triclinic BiTaO4, Nb substitutional on Bi (site 1 of 2), sublattice concentration 1/4 / PBEsol+U / net spin moment of the cell 1.998 μB
ordered Cd0.5Zn0.5S (space group Pmc21), (010) surface plane, slab thickness = 6.9 Å / r2SCAN meta-GGA / electron affinity 3.69 eV
M'-YTaO4 (space group P2/c), Ir substitutional on Ta, sublattice concentration 1/4 / r2SCAN+D3(BJ)-ATM / net spin moment of the cell 2 μB / largest spin moment on one atom 0.898 μB
ordered SrS0.25Se0.75 (space group P2/c) / evGW0@r2SCAN / calculated widest gap near the Fermi level 3.713 eV / calculated gap between filled and empty levels 3.713 eV
La2CrO6 (space group C2/c), (001) surface plane, slab thickness = 8.0 Å / r2SCAN meta-GGA / ionization energy 5.20 eV
Mg2RhAu (space group Fm-3m), (110) surface plane, slab thickness = 4.5 Å / PET-OMAD-S (machine-learned potential) / surface energy 1.12 J/m2
PtPdSi (space group P4/nmm), In substitutional on Si, sublattice concentration 1/8 / PET-OMAD-S (machine-learned potential) / substitution energy 0.79 eV
Mn3Co, (0001) film, about 8 Å thick, with Ru for the outermost Co / DFT-LDA / work function 5.11 eV
ordered Sr0.5Ca0.5S2 (space group P4/nbm) / r2SCAN meta-GGA / bulk modulus 57 GPa
ordered Hf0.5Zr0.5TaW2C4 (space group P-1) / PET-OMAD-S (machine-learned potential) / transverse speed of sound in a polycrystal 3.575 km/s / elastic Debye temperature 533.4 K
Ir4P5N3 (space group P1) / HSE06 hybrid DFT / mean distance from P to its nearest neighbour 1.838 Å
NbRu2Al (space group Fm-3m), Pb substituting for Ru, 1 in 16 / r2SCAN meta-GGA / lattice constant a 6.206 Å / mean distance from the doped site to its 8 nearest neighbours 2.794 Å / change in volume per atom 2.465 %
half-Heusler MgNiSb, Cd substitutional on Mg, with 25% cadmium / HISS / density of states within about 0.4 eV of the Fermi level 0.347 states/eV per atom
ScPd2Pb (space group Fm-3m), neutral Sc-on-Pd antisite, 32-atom cell, from the pure elements / PET-MAD-S 1.6 (machine-learned potential) / defect formation energy 0.95 eV
Zr4NiCu (space group P4/mcc), (101) surface plane, slab thickness = 8.0 Å / GGA-PBEsol / work function 3.64 eV
AuCu3-type UAl3 / PET-OMat-S (machine-learned potential) (remark: not the ground state) / energy of formation -0.14 eV/atom; vs measured: formation enthalpy = -108 kJ/mol (L12, 298 K)